Within DFT (r2SCAN), an O atom (bonded to 1 In and 2 Ga; 3.69 Å from the defect) at interstitial H (charge -1; as a hydroxyl; nearest metals Ga at 2.6 Å, In at 2.7 Å, Ga at 2.8 Å, Ga at 2.9 Å and Ga at 3.2 Å) in amorphous indium-gallium oxide (1:5 In:Ga) (remark: not checked against measurements; a learned potential made the glass; metals trap two of the electrons, and in HSE06 such forms are almost never as stable as charge +1; includes a lasting rearrangement of the glass; without the cell's charged background, about 0.2 eV higher per unit of positive charge; with the core hole its sign may differ) is found to have an initial-state contribution to the O 1s binding energy shift from the average over O atoms in the defect-free film of 0.12 eV and an initial-state ΔBE(O 1s) vs. the same atom without the defect of -0.30 eV.